DFT results

Formula & System & Functional & Remark & ¹⁷O NMR quadrupolar coupling parameter C_Q [MHz] \\
\hline
InGaZnO$_4$ (amorphous, quench rate = 270 K/ps) & O atom (bonded to 1 In, 1 Ga and 2 Zn at 1.83 to 2.18 Å), defect-free, quenched sample 2 & HSE06 on r²SCAN geometries & such values missed their lab check; a learned potential made the glass & 3.00 \\